DFT results

- diamond cubic elemental silicon, defect pair of substitutional tellurium and fluorine in an interstitial position, charge +1, C3v symmetry, local vibrational mode: the only one, mainly a stretch of Si-F: r2SCAN fractional contribution of the defect's fluorine atom to the kinetic energy of the mode 0.61, kinetic energy distribution (KED) fraction for one silicon atom 1.70 Å from the defect's fluorine 0.34, angle between ⟨111⟩ and the displacement of the defect F atom 0 degrees
- the gas-phase reaction Li(OMe) → LiH + HCHO: CCSD(T)//PBE0-D3(BJ) (remark: not checked against measurements; the saddle lies below the separated products) HTS − H_reactants at 298 K, single step 166.3 kJ/mol
- monoclinic HfO2 (space group P21/c), Sr on Hf's site next to interstitial H, net spin 1 μB at charge 0 and 0 μB at charge -1: r2SCAN (remark: one charge is never the lowest (negative U); the host also self-traps holes; such energies were too low in their lab check) vertical photoionisation energy for hole release from charge state 0 1.69 eV
- amorphous In-Ga-Zn oxide (In:Ga:Zn = 1:3:2), O vacancy holding one H (charge 0; as H on metal; the missing O was bonded to 2 Ga and 1 Zn; nearest metals Ga at 1.9 Å, Zn at 1.9 Å, Ga at 2.5 Å, Ga at 3.2 Å and In at 3.4 Å): HSE06 on r2SCAN geometries (remark: not checked against measurements; a learned potential made the glass; this form is never the stable one in HSE06) In, Ga and H hyperfine-induced ESR width (SD of the full spectrum about its centre) 227.7 mT, second-moment width √M2 of the full In, Ga and H ESR hyperfine envelope omitting the nucleus with the largest share of M2 42.9 mT, spin PR (fraction of the ~170-atom supercell) 0.047
- amorphous indium gallium zinc oxide with an atomic ratio of In:Ga:Zn = 1:3:6, O atom (bonded to 1 Ga and 2 Zn; 3.81 Å from the defect) at interstitial H (charge -1; as H on metal; nearest metals Zn at 1.6 Å, Zn at 1.6 Å, In at 2.7 Å, Zn at 3.1 Å and Zn at 3.2 Å): LAK on r2SCAN geometries (remark: such values missed their lab check; a learned potential made the glass; usually not the lowest form at this charge; includes a lasting rearrangement of the glass) oxygen-17 quadrupolar coupling C_Q 5.19 MHz
- reaction IrH₂Cl₂(g) + e⁻ → IrH₂Cl⁻(g) + Cl(g): ωB97M-V//ωB97X-D3(BJ) (remark: not checked against measurements) Eth (thermochemical, 0 K) 0.82 eV
- amorphous indium gallium zinc oxide with an atomic ratio of In:Ga:Zn = 2:2:1, In atom (bonded to 5 O; to 6 O without the defect; 3.06 Å from the defect) at interstitial H (charge +1; as a hydroxyl; nearest metals Ga at 2.4 Å, Ga at 2.4 Å, In at 2.9 Å, In at 3.1 Å and Ga at 3.1 Å): HSE06 on r2SCAN geometries (remark: such values missed their lab check, which had only other elements; a learned potential made the glass) ¹¹⁵In NMR quadrupolar coupling parameter C_Q 173 MHz
- elementary step CH₃CH* + * → CH₃C* + H* on θ-CuAl₂(001) with Al termination: RPBE//rev-vdW-DF2 (remark: the surface itself rearranges) ETS − EIS, with the adsorbed reactant as initial state 1.35 eV
- reduced-density amorphous InGaZnO₄ (ρ = 5.53 g cm⁻³), O atom (neighbours Ga at 1.88 Å (which has 4 O), Zn at 1.89 Å (3 O), Zn at 2.07 Å (5 O); 2.48 Å from the defect) with the most spin in its sphere at interstitial H (charge 0; as H on metal; nearest metals Zn at 1.7 Å, Zn at 1.8 Å, Ga at 3.1 Å, Zn at 3.4 Å and Ga at 3.6 Å): HSE06 on r2SCAN geometries (remark: a learned potential made the glass; the structure isn't a minimum in HSE06; this form is never the stable one in HSE06) spin-up minus spin-down s-electron count in the atomic PAW sphere 0.006 electrons, p-orbital spin population in the atom's PAW sphere 0.262 electrons
- interstitial O₂ in amorphous InGaZnO_x (In:Ga:Zn = 5:1:3), site bordering a void, geometry at charge 0: spin-triplet O₂, one O without metal bonds, the other with d(O–In) = 2.59 Å: r2SCAN (remark: a learned potential made the glass; not checked against measurements, and a related check on crystals missed; one site in one model; in a larger cell the conduction band may take its electrons) (0/2−) thermodynamic transition level below the conduction band edge -0.07 eV, (−/2−) thermodynamic transition level below the conduction band edge -0.37 eV
- bismuth-doped germanium (Fd-3m) with a substitutional dopant concentration of 6.8×10²⁰ cm⁻³ (1.56 at.%), periodic dopants in charge state q = 0, undoped lattice parameters from r2SCAN, w/o SOC, CB edge taken as Ec(L): LAK on r2SCAN geometries (remark: not checked against measurements) v_doped/v_undoped (band velocity at the Fermi surface, supercell folding corrected) 0.95, spectral weight of the unfolded band at the Fermi surface 86 %, site-projected band weight on Bi (Fermi surface) 7.8 %, projected weight of the undoped band on the atom to be replaced, at the Fermi surface 1.6 %
- α-cristobalite SiO₂(101) surface with a single-silanol density of 4.9 nm⁻², reaction Hf-O-H* + AlMe3 → Hf-O-AlMe2* + CH4 (next cycle's ligand exchange; following O-H* + HfCl4 → O-HfCl3* + HCl and then O-HfCl3* + H2O → O-HfCl2(OH)* + HCl and then O-HfCl2(OH)* + H2O → O-HfCl(OH)2* + HCl and then O-HfCl(OH)2* + H2O → O-Hf(OH)3* + HCl; the grafted Hf is bonded to one O and one OH of the surface), surface cell area 1.63 nm²: r2SCAN+rVV10 (remark: not checked against measurements) E_ads before reaction (negative = bound) -1.62 eV, reaction energy from separated reactants to separated products -2.23 eV, reaction energy at the most stable site found, from separated reactants to separated products -2.56 eV, ΔE_rxn from the separated reactants to the adsorbed products, prior to desorption -2.37 eV, desorption energy E_des (gaseous product) 0.15 eV
- Al₀.₆₇Sc₀.₃₃N:Hf with compensating cation vacancies, layered hexagonal with the layers fixed flat, cation-site fractions 18.8% Hf and 6.25% vacant, 0 GPa, Al₂₀Sc₁₆Hf₉N₄₈ quasirandom supercell, single configuration: r2SCAN+rVV10 V per cation 23.69 Å3, axial ratio c/a 1.246
- BCl3 adsorbed on bare Mo(110), coverage 0.89 per nm², intact: rev-vdW-DF2 (remark: at best metastable, as a reacted form is lower in r2SCAN+rVV10) shortest adsorbate–surface Cl–Mo distance 2.55 Å
- rhodium aluminide (space group Pm3̄m, no. 221), one H atom captured by the Rh monovacancy: PBEsol on rescaled r2SCAN geometries (remark: not checked against measurements) log₁₀ cv for 50% H trapping at 100 °C (cv in vacancies per host atom) -11.1, log₁₀ cv for 50% H trapping at 400 °C (cv in vacancies per host atom) -6.2, log₁₀ cv for 50% H trapping at 800 °C (cv in vacancies per host atom) -3.9
- clean Cu(111), Cl atom (in Al2Cl5; bonded to Al; one of 2 alike) of reacted Al2Cl6 (split into Al2Cl5 (on Cu) and Cl (on Cu)), surface coverage 1.14 nm⁻²: r2SCAN+rVV10 (remark: other products may be lower) Cl–Al bond length 2.17 Å, perpendicular height above the outermost heavy atom of the adsorbate-free substrate 2.7 Å
- Ti₂PbC MAX phase: TASK (remark: not checked against measurements) SF, summed over both spins 24.0 Å⁻², Fermi velocity averaged over the Fermi surface 5.49 ×10⁵ m/s, density of states at the Fermi level 0.502 states/(eV atom)
- an isolated pair of neutral N and Bi atoms, lowest electronic state found: scalar-relativistic r2SCAN highest occupied molecular orbital energy at a separation of 0.5 Å -2.31 eV, highest occupied molecular orbital energy at a separation of 0.6 Å -2.80 eV, highest occupied molecular orbital energy at a separation of 0.7 Å -1.75 eV, highest occupied molecular orbital energy at a separation of 0.8 Å -2.29 eV, highest occupied molecular orbital energy at a separation of 0.9 Å -2.65 eV, highest occupied molecular orbital energy at a separation of 1 Å -2.86 eV
- gas-phase reaction Zr(N(CH3)2)4 → Zr(N(CH3)2)3 + N(CH3)2: ωB97M(2)//PBE0-D3(BJ) (remark: not checked against measurements) molar reaction enthalpy at 298 K 370.2 kJ/mol
- substitutional Cl at the O site in a-InGaZnO with In:Ga:Zn = 3:1:1, averaged over sites, EF = CBM, ½Cl₂ and ½O₂ references: HISS (remark: a learned potential made the glass; not checked against measurements; the sites that gave a value needn't be typical; some sites trap no further electrons; some of its traps are shallow in r2SCAN, and may ionise in a larger cell) E_form, charge state -1 3.22 eV
- the aqueous cleavage of the P-O bond of PO(OH)2-OPO(OH)2 (a cluster model of phosphosilicate glass) by HF with H3O⁺, 3 further explicit waters, etchant at 1 mol/L, its parts already together, associative path: PBE0-D3(BJ)/SMD//B3LYP-D4 (remark: this method missed its lab check) ΔG‡ at 25 °C (maximum rise in G from the reactants or any prior minimum) 80.9 kJ/mol, decadic logarithm of the Eyring–Polanyi rate per bond in s⁻¹ at 25 °C with the pre-formed etchant complex at 1 mol dm⁻³ -1.4
- 180-degree domain wall lying in (110) in ferroelectric Pca21 Hf₀.₅Zr₀.₅O₂, with the tetragonal pattern reversed and the polar layers in register, cations ordered in planes that alternate along c: LDA on r2SCAN+rVV10 geometries (remark: not checked against measurements) domain wall energy 158.1 mJ/m², Eb for whole-wall migration by one step, oxygen staying within its cation tetrahedron 559.6 mJ/m²
- CH₂CHC on (010)-oriented ScSi with a mixed Sc/Si terminating layer (crystal axes chosen so that c < a < b): rev-vdW-DF2 shortest C-Si distance (adsorbate C, surface Si) 1.85 Å, shortest C-Sc distance (adsorbate C, surface Sc) 2.49 Å, shortest H-Sc distance (adsorbate H, surface Sc) 2.28 Å, longest C-C bond length in the adsorbate 1.43 Å, largest C-H bond length inside the adsorbate 1.14 Å
- gas-phase dissociative electron attachment e⁻ + Zr(vinyl)4 → Zr(vinyl)3⁻ (rearranged) + C2H3: B2GP-PLYP-D3(BJ)//ωB97X-D3(BJ) (remark: not checked against measurements; a ground state's spin is unsure) Eth (thermochemical, 0 K) 2.82 eV
- NH3 adsorbed on Ru(0001): RPBE//rev-vdW-DF2 (remark: the same calculation in rev-vdW-DF2 missed its lab check on binding energies) harmonic ΔG_ads at 200 °C, 10 Pa 0.49 eV, harmonic ΔG_ads at 300 °C, 10 Pa 0.70 eV, harmonic ΔG_ads at 400 °C, 10 Pa 0.92 eV
- amorphous indium gallium zinc oxide with an atomic ratio of In:Ga:Zn = 4:1:1, In atom (bonded to 5 O; 3.49 Å from the defect) at an O vacancy holding one H (charge +1; as H on metal; the missing O was bonded to 2 In, 1 Ga and 1 Zn; nearest metals In at 2.1 Å, Ga at 2.1 Å, In at 2.2 Å, Zn at 2.4 Å and Zn at 3.4 Å): r2SCAN (remark: such values missed their lab check, which had only other elements; a learned potential made the glass) ¹¹⁵In NMR quadrupolar coupling parameter C_Q -191 MHz, electric field gradient asymmetry parameter 0.85
- ruthenium monocarbide (space group P6̄m2, no. 187): r2SCAN+rVV10//rev-vdW-DF2 (remark: not checked against measurements; has imaginary modes) formation energy 0.60 eV per atom
- slab model of the antipolar orthorhombic Pbca Hf₀.₅Zr₀.₅O₂ (210) surface (free-standing, 7 cation layers), orientation given in the axes of a 10.0 × 5.2 × 5.1 Å cell, Hf planes alternating with Zr planes, both faces clean: one-shot HSE06 on r2SCAN+rVV10 orbitals and geometries (remark: not checked against measurements; the k-mesh can miss a band edge) ionisation potential referenced to the higher of the two faces' vacuum levels 6.36 eV, ionization energy (IE) on the side with the lower vacuum energy 6.12 eV, EEA on the high-vacuum-level side of the film 1.56 eV, electron affinity χ at the face with the lower vacuum level 1.32 eV, computed bandgap (counting any surface states) 4.80 eV
- wolfram (space group Im3̄m, no. 229), substitutional Ge on the W site at the 1/2⟨111⟩ 71° mixed dislocation, b = 1/2⟨111⟩, line direction ⟨111⟩, slip plane (110), defect spacing of 8.2 Å along the line: RPBE on PBEsol geometries (remark: the same calculation in r2SCAN missed its lab check) defect–dislocation binding energy, positive for attraction 1.14 eV
- substitutional Co on Al sites at the Al₃Sc(111)/O-terminated α-quartz SiO₂(0001) coincidence interface, substitutional on Al (2.3 Å from the interface plane, one solute per 0.87 nm²), 3:4 commensurate cells, misorientation 30°, SiO₂ strains 1.7% and 1.7%: r2SCAN (remark: not checked against measurements; an idealized interface, with no sites tried inside the SiO2; the partner has distorted; a lower structure may exist) energy change on moving the solute from a substitutional site in bulk Al₃Sc to the segregation site 0.11 eV
- reactant complex (RC) for the insertion reaction NbI₅ + SiF₂ → Nb(SiF₂I)I₄ in the gas phase, total electron spin 0: ωB97M-V//ωB97X-D3(BJ) (remark: not checked against measurements) 298 K enthalpy referenced to the isolated reactants -30.9 kJ/mol
- the gas-phase dissociative electron attachment e⁻ + NbBr → Nb⁻ + Br: CCSD(T)//ωB97X-D3(BJ) (remark: not checked against measurements; includes a large, rough spin-orbit shift; an atom's spin-orbit lowering may be too small) Eth (thermochemical, 0 K) 3.04 eV